First-principles data

Calculations on Y₄SbAsS₂ (#10) with r2SCAN yield a plasma frequency of 3.92 eV, an rms Fermi velocity ⟨v_F²⟩^(1/2) of 6.50 ×10⁵ m/s, a ρλ of 21.8 ×10⁻¹⁶ Ω m², a lowest free-carrier plasma energy of 3.78 eV, a max. plasma freq. of 4.18 eV and a resistivity × MFP along the best axis of 19.6 ×10⁻¹⁶ Ω m².

Calculations on Zr₃TiO (#221) with r2SCAN yield a plasma frequency of 4.27 eV, an rms Fermi velocity ⟨v_F²⟩^(1/2) of 3.96 ×10⁵ m/s and a ρλ of 10.9 ×10⁻¹⁶ Ω m².

Calculations on CaRh₃Sn₆ (#63) with r2SCAN yield a plasma frequency of 3.35 eV, an rms Fermi velocity ⟨v_F²⟩^(1/2) of 5.54 ×10⁵ m/s, a ρλ of 26.4 ×10⁻¹⁶ Ω m², a lowest free-carrier plasma energy of 1.74 eV, a max. plasma freq. of 4.55 eV and a resistivity × MFP along the best axis of 14.8 ×10⁻¹⁶ Ω m².

With r2SCAN, we obtain for CrMn₄Co₁₀Ge₅ (#166) a plasma frequency of 3.13 eV, an rms Fermi velocity ⟨v_F²⟩^(1/2) of 3.86 ×10⁵ m/s, a ρλ of 21.2 ×10⁻¹⁶ Ω m², a lowest free-carrier plasma energy of 2.34 eV, a max. plasma freq. of 3.46 eV and a resistivity × MFP along the best axis of 17.2 ×10⁻¹⁶ Ω m².

With r2SCAN, we obtain for LaAu₄Zn₆ (#187) a plasma frequency of 5.26 eV, an rms Fermi velocity ⟨v_F²⟩^(1/2) of 6.77 ×10⁵ m/s, a ρλ of 12.8 ×10⁻¹⁶ Ω m², a lowest free-carrier plasma energy of 4.37 eV, a max. plasma freq. of 6.69 eV and a resistivity × MFP along the best axis of 8.57 ×10⁻¹⁶ Ω m².

With r2SCAN, we obtain for LaPt₃Ga₄ (#123) a plasma frequency of 5.69 eV, an rms Fermi velocity ⟨v_F²⟩^(1/2) of 6.93 ×10⁵ m/s, a ρλ of 11.0 ×10⁻¹⁶ Ω m², a lowest free-carrier plasma energy of 4.16 eV, a max. plasma freq. of 6.32 eV and a resistivity × MFP along the best axis of 9.06 ×10⁻¹⁶ Ω m².

With r2SCAN, we obtain for Mo₂RhIr (#25) a plasma frequency of 6.75 eV, an rms Fermi velocity ⟨v_F²⟩^(1/2) of 6.10 ×10⁵ m/s, a ρλ of 6.89 ×10⁻¹⁶ Ω m², a lowest free-carrier plasma energy of 6.29 eV, a max. plasma freq. of 7.41 eV and a resistivity × MFP along the best axis of 5.59 ×10⁻¹⁶ Ω m².

Calculations on La6AlSe5 (C2/m) with r²SCAN+rVV10 yield a plasma frequency of 3.35 eV, an rms Fermi velocity ⟨v_F²⟩^(1/2) of 5.27 ×10⁵ m/s, a ρλ of 23.8 ×10⁻¹⁶ Ω m², a lowest free-carrier plasma energy of 3.20 eV, a max. plasma freq. of 3.54 eV and a resistivity × MFP along the best axis of 21.8 ×10⁻¹⁶ Ω m².

Calculations on ZrSnS2 (P63/mmc) with r2SCAN yield a plasma frequency of 4.06 eV, an rms Fermi velocity ⟨v_F²⟩^(1/2) of 6.69 ×10⁵ m/s, a ρλ of 22.4 ×10⁻¹⁶ Ω m², a lowest free-carrier plasma energy of 2.41 eV, a max. plasma freq. of 4.67 eV and a resistivity × MFP along the best axis of 17.1 ×10⁻¹⁶ Ω m².

Calculations on MgAg₆Ga₈ (#148) with r2SCAN yield a plasma frequency of 5.43 eV, an rms Fermi velocity ⟨v_F²⟩^(1/2) of 8.33 ×10⁵ m/s, a ρλ of 14.6 ×10⁻¹⁶ Ω m², a lowest free-carrier plasma energy of 4.49 eV, a max. plasma freq. of 5.84 eV and a resistivity × MFP along the best axis of 12.7 ×10⁻¹⁶ Ω m².

With r2SCAN, we obtain for Ca2BiPdO6 (P21/c) a plasma frequency of 2.16 eV, an rms Fermi velocity ⟨v_F²⟩^(1/2) of 3.17 ×10⁵ m/s, a ρλ of 34.1 ×10⁻¹⁶ Ω m², a lowest free-carrier plasma energy of 1.94 eV, a max. plasma freq. of 2.27 eV and a resistivity × MFP along the best axis of 30.8 ×10⁻¹⁶ Ω m².

With r2SCAN, we obtain for Mg6AgIn2 (P-62m) a plasma frequency of 5.32 eV, an rms Fermi velocity ⟨v_F²⟩^(1/2) of 8.17 ×10⁵ m/s, a ρλ of 15.4 ×10⁻¹⁶ Ω m², a lowest free-carrier plasma energy of 4.75 eV, a max. plasma freq. of 6.30 eV and a resistivity × MFP along the best axis of 12.2 ×10⁻¹⁶ Ω m².